Crystal	Case	Functional	Remark	Lattice thermal conductivity at 300 K (with only the defect's force-constant change) [W/(m K)]
4H-SiC	Y-for-C substitution, 4H phase, Y displaced from the quasi-cubic C site into an interstitial-vacancy-like geometry, +3 charge state, 1×10²⁰ defects per cm³, without phonon-electron scattering, isotropic average	r2SCAN + T-matrix and Boltzmann transport	this method missed its lab check on dopants that give free carriers; the defect's scattering is probably a little low	178